Q: What does r2SCAN meta-GGA give for Ba1 Sn2 [P6_3/mmc]?
A: The reflectance (450 nm) is 51 %, the reflectance (550 nm) is 49 %, the reflectance (633 nm) is 48 % and the reflectance (650 nm) is 48 %.

Task: estimate the r2SCAN meta-GGA result for Al2 Mg1 Pd2 Sc1 [P-3m1].
Answer: reflectance (450 nm) 46 %, reflectance (550 nm) 45 %, reflectance (633 nm) 63 % and reflectance (650 nm) 66 %

Task: estimate the r2SCAN meta-GGA result for Au1 Pt4 [R-3m].
Answer: reflectance (450 nm) 69 %, reflectance (550 nm) 72 %, reflectance (633 nm) 74 % and reflectance (650 nm) 75 %

Task: estimate the r²SCAN+rVV10 result for SrSnBi2 [P4/mmm].
Answer: reflectance (450 nm) 72 %, reflectance (550 nm) 77 %, reflectance (633 nm) 78 % and reflectance (650 nm) 79 %